Computed values

## initially bare TiN(100), then modified (N replaced by 3 Cl: 5.6 per nm²), recoil ejection of TiCl3 from the surface, kick along the outward normal to the group TiCl3 as a whole, which has 2 Ti-Cl bonds to the surface and whose Ti lies 1.39 Å below the highest atom, 0.71 nm² cell at 0 K, one trajectory after a recoil of 0.7788 eV, the departing fragment being the kicked atoms with any ligands that hung on them, less any that have broken away
r2SCAN molecular dynamics results
remark: may be off, as the trajectory didn't conserve energy well
sphere-projected magnetic moment of the leaving fragment at 66.94 fs: 0.00 μB
sphere-projected magnetic moment of the leaving fragment at 210.09 fs: 0.00 μB
sphere-projected magnetic moment of the leaving fragment at 381.32 fs: 0.00 μB
sphere-projected magnetic moment of the leaving fragment at 541.31 fs: 0.00 μB

## (110)-oriented molybdenum with 28.6 × 10¹⁴ hydrogen atoms/cm² added to its bare surface, recoil ejection of MoH2 from the surface, kick along the outward normal to the group MoH2 as a whole, which has 6 Mo-Mo and 5 Mo-H bonds to the surface and whose Mo lies 1.59 Å below the highest atom, 0.84 nm² cell at 0 K, one trajectory after a recoil of 6.639 eV, the departing fragment being the kicked atoms with any ligands that hung on them, less any that have broken away
r2SCAN molecular dynamics results
sphere-projected magnetic moment of the leaving fragment at 16.19 fs: 1.11 μB
sphere-projected magnetic moment of the leaving fragment at 31.59 fs: 1.66 μB
sphere-projected magnetic moment of the leaving fragment at 49.19 fs: 1.87 μB
sphere-projected magnetic moment of the leaving fragment at 73.39 fs: 2.04 μB
sphere-projected magnetic moment of the leaving fragment at 104.42 fs: 1.91 μB
sphere-projected magnetic moment of the leaving fragment at 145.54 fs: 1.93 μB

## rearranged form of bare monoclinic HfO2(001), then modified (O replaced by 2 Cl: 2.8 per nm²), recoil ejection of HfCl from the surface, kick along the outward normal to the group HfCl as a whole with ligands that it shared with its neighbours, which has 5 Hf-O, 1 Hf-Cl and 1 Cl-Hf bonds to the surface and whose Hf lies 3.62 Å below the highest atom, 1.06 nm² cell at 0 K, one trajectory after a recoil of 25.31 eV, the departing fragment being the kicked atoms with any ligands that hung on them, less any that have broken away
r2SCAN molecular dynamics results
sphere-projected magnetic moment of the leaving fragment at 10.66 fs: 0.00 μB
sphere-projected magnetic moment of the leaving fragment at 22.89 fs: 0.00 μB
sphere-projected magnetic moment of the leaving fragment at 36.2 fs: 0.00 μB
sphere-projected magnetic moment of the leaving fragment at 48.23 fs: 0.00 μB
sphere-projected magnetic moment of the leaving fragment at 63.84 fs: 0.00 μB
sphere-projected magnetic moment of the leaving fragment at 80.13 fs: 0.00 μB

## OH-terminated a-Al₂O₃, reconstructed, then dosed with HF at 3.6 nm⁻², recoil ejection of AlF from the surface, AlF (bridging ligands included) given a 24.94 eV kick normal to and out of the surface, 5 Al-O and 1 F-Al bonds to the surface, Al lying 3.63 Å below the top atom, 1.11 nm² lateral cell, 0 K, one MD run, desorbing fragment = kicked atoms with retained ligands, minus any fragments that broke loose
r2SCAN molecular dynamics results
remark: a learned potential made the glass
sphere-projected magnetic moment of the leaving fragment at 5.34 fs: 0.00 μB
sphere-projected magnetic moment of the leaving fragment at 11.06 fs: 0.00 μB
sphere-projected magnetic moment of the leaving fragment at 17.29 fs: 0.00 μB
sphere-projected magnetic moment of the leaving fragment at 24.1 fs: 0.00 μB
sphere-projected magnetic moment of the leaving fragment at 31.44 fs: 0.00 μB
sphere-projected magnetic moment of the leaving fragment at 40.92 fs: 0.00 μB

## (111)-oriented aluminum with 3.6 × 10¹⁴ chlorine atoms/cm² added to its bare surface, recoil ejection of Cl from the surface, kick along the outward normal to the Cl atom, which has 1 Cl-Al bond to the surface and is outermost, 0.83 nm² cell at 0 K, one trajectory after a recoil of 4.139 eV, the departing fragment being the kicked atoms with any ligands that hung on them, less any that have broken away
r2SCAN molecular dynamics results
sphere-projected magnetic moment of the leaving fragment at 12.92 fs: 0.00 μB
sphere-projected magnetic moment of the leaving fragment at 24.31 fs: 0.00 μB
sphere-projected magnetic moment of the leaving fragment at 41.51 fs: 0.00 μB
sphere-projected magnetic moment of the leaving fragment at 88.75 fs: 0.00 μB
sphere-projected magnetic moment of the leaving fragment at 120.57 fs: 0.00 μB

## Si(111), with one H on each top Si atom, then modified (added HCl: 2.6 per nm²), recoil ejection of Cl from the surface, kick along the outward normal to the Cl atom, which has 1 Cl-Si bond to the surface and is outermost, 1.15 nm² cell at 0 K, one trajectory after a recoil of 3.997 eV, the departing fragment being the kicked atoms with any ligands that hung on them, less any that have broken away
r2SCAN molecular dynamics results
sphere-projected magnetic moment of the leaving fragment at 12.9 fs: 0.00 μB
sphere-projected magnetic moment of the leaving fragment at 23.67 fs: 0.00 μB
sphere-projected magnetic moment of the leaving fragment at 39.07 fs: 0.00 μB
sphere-projected magnetic moment of the leaving fragment at 65.47 fs: 0.00 μB
sphere-projected magnetic moment of the leaving fragment at 98.47 fs: 0.06 μB
sphere-projected magnetic moment of the leaving fragment at 212.87 fs: 0.07 μB

## (110)-oriented tungsten with 1.2 × 10¹⁴ oxygen atoms/cm² added to its bare surface, recoil ejection of WO from the surface, recoil of 11.56 eV along the outward normal given to the entire WO group with the ligands it shares with neighbours, 10 W–W and 2 O–W bonds to the surface, W 1.16 Å beneath the top atom, cell area 0.85 nm², 0 K, one trajectory, leaving fragment counted as the kicked atoms and ligands that stayed on, excluding any that detached
r2SCAN molecular dynamics results
sphere-projected magnetic moment of the leaving fragment at 192.46 fs: 4.33 μB
sphere-projected magnetic moment of the leaving fragment at 267.45 fs: 4.49 μB
sphere-projected magnetic moment of the leaving fragment at 366.45 fs: 4.52 μB

## α-cristobalite SiO₂(101) with 4.9 F per nm², after adding 0.6 HF per nm², recoil ejection of SiF(OH) from the surface, 17.18 eV recoil of SiF(OH) as a whole along the outward surface normal, 2 Si-O bonds to the surface, Si 1.47 Å below the highest atom, 1.63 nm² cell, 0 K, single trajectory, departing fragment = kicked atoms plus any ligands still attached, minus any atoms that broke away
r2SCAN molecular dynamics results
sphere-projected magnetic moment of the leaving fragment at 7.5 fs: 0.00 μB
sphere-projected magnetic moment of the leaving fragment at 16.77 fs: 0.00 μB
sphere-projected magnetic moment of the leaving fragment at 26.88 fs: 0.00 μB
sphere-projected magnetic moment of the leaving fragment at 44.05 fs: 0.00 μB
sphere-projected magnetic moment of the leaving fragment at 74.57 fs: 0.00 μB